Simulation summary

a constant relaxation time in r2SCAN with spin-orbit coupling predicts that LiBeP (P4/nmm, No. 129) (temperature: 600, doping: 20) has an n-type Seebeck coefficient S (CRTA, n = 10²⁰ cm⁻³, T = 600 K) of -161 uV/K and a CRTA Seebeck coefficient α at a p-type carrier density of 10²⁰ cm⁻³ and 600 K of 190 uV/K.
Boltzmann transport at a constant relaxation time (r2SCAN's bands fitted to HSE06's, with spin-orbit coupling) predicts that KNa₂Ag₃Sb₂ (R3̄m, No. 166) (temperature: 600, bands: hse06, doping: 20) has an n-type Seebeck coefficient S (CRTA, n = 10²⁰ cm⁻³, T = 600 K) of -183 uV/K, a transport effective mass of electrons for n = 10²⁰ cm⁻³ at 600 K of 0.30 m_e, an n-type Fermi surface complexity factor N_v*K* at 10²⁰ cm⁻³ and 600 K of 5.1, a maximum n-type power factor at 600 K (τ = 10 fs) of 37.5 μW/(cm K²), a peak thermoelectric power factor (PF) for electrons along the most favorable axis at 600 K with a constant relaxation time of 10 fs of 50.4 μW/(cm K²) and an n-type power factor anisotropy at 600 K (best-axis peak over worst-axis value at the same doping) of 4.3.
a constant relaxation time in r2SCAN with spin-orbit coupling gives Y₂GeI₂ (R3̄m, No. 166) (temperature: 600, doping: 20) an n-type Seebeck coefficient S (CRTA, n = 10²⁰ cm⁻³, T = 600 K) of -239 uV/K and a CRTA Seebeck coefficient α at a p-type carrier density of 10²⁰ cm⁻³ and 600 K of 182 uV/K.
a constant relaxation time in r2SCAN with spin-orbit coupling predicts that SrBeAsH (P3m1, No. 156) (temperature: 600, doping: 20) has an n-type Seebeck coefficient S (CRTA, n = 10²⁰ cm⁻³, T = 600 K) of -247 uV/K and a CRTA Seebeck coefficient α at a p-type carrier density of 10²⁰ cm⁻³ and 600 K of 175 uV/K.
Boltzmann transport at a constant relaxation time (r2SCAN's bands fitted to HSE06's, with spin-orbit coupling) gives K₂NaCu₃As₂ (R3̄m, No. 166) (temperature: 600, bands: hse06, doping: 20) an n-type Seebeck coefficient S (CRTA, n = 10²⁰ cm⁻³, T = 600 K) of -199 uV/K, a transport effective mass of electrons for n = 10²⁰ cm⁻³ at 600 K of 0.42 m_e, an n-type Fermi surface complexity factor N_v*K* at 10²⁰ cm⁻³ and 600 K of 3.8, a maximum n-type power factor at 600 K (τ = 10 fs) of 30.0 μW/(cm K²), a peak thermoelectric power factor (PF) for electrons along the most favorable axis at 600 K with a constant relaxation time of 10 fs of 35.6 μW/(cm K²) and an n-type power factor anisotropy at 600 K (best-axis peak over worst-axis value at the same doping) of 1.9.
a constant relaxation time in r2SCAN with spin-orbit coupling gives ordered Rb₀.₅Li₀.₅CdBi (P3̄m1, No. 164) (temperature: 600, doping: 20) an n-type Seebeck coefficient S (CRTA, n = 10²⁰ cm⁻³, T = 600 K) of -70 uV/K and a CRTA Seebeck coefficient α at a p-type carrier density of 10²⁰ cm⁻³ and 600 K of 98 uV/K.
Boltzmann transport at a constant relaxation time (r2SCAN's bands fitted to HSE06's, with spin-orbit coupling) gives ordered Na₀.₂₅Li₀.₇₅H (P4/mmm, No. 123) (temperature: 600, bands: hse06, doping: 20) an n-type Seebeck coefficient S (CRTA, n = 10²⁰ cm⁻³, T = 600 K) of -215 uV/K, a transport effective mass of electrons for n = 10²⁰ cm⁻³ at 600 K of 0.42 m_e, an n-type Fermi surface complexity factor N_v*K* at 10²⁰ cm⁻³ and 600 K of 4.7, a maximum n-type power factor at 600 K (τ = 10 fs) of 34.3 μW/(cm K²), a peak thermoelectric power factor (PF) for electrons along the most favorable axis at 600 K with a constant relaxation time of 10 fs of 51.2 μW/(cm K²) and an n-type power factor anisotropy at 600 K (best-axis peak over worst-axis value at the same doping) of 65.2.
a constant relaxation time in PBEsol with spin-orbit coupling predicts that thorium oxytelluride (ThOTe) (P4/nmm, No. 129) (temperature: 600, doping: 20) has an n-type Seebeck coefficient S (CRTA, n = 10²⁰ cm⁻³, T = 600 K) of -78 uV/K and a CRTA Seebeck coefficient α at a p-type carrier density of 10²⁰ cm⁻³ and 600 K of 65 uV/K.